{"compound": "La1 Nb1 Ru2", "space_group": "P4/mmm", "system": "99Ru Mössbauer effect", "method": "r2SCAN meta-GGA", "isomer shift against Ru metal (Ru) [mm/s]": 0.00, "quadrupole coupling (Ru) [mm/s]": 0.16, "field gradient Vzz (Ru) [×10²¹ V/m²]": 2.11, "field gradient's asymmetry (Ru)": 0.00}
{"compound": "Sc3RuC4", "space_group": "C2/m", "system": "99Ru Mössbauer spectrum", "method": "r2SCAN meta-GGA", "isomer shift against Ru metal (Ru) [mm/s]": -0.23, "quadrupole coupling (Ru) [mm/s]": 1.08, "field gradient Vzz (Ru) [×10²¹ V/m²]": 13.9, "field gradient's asymmetry (Ru)": 0.11}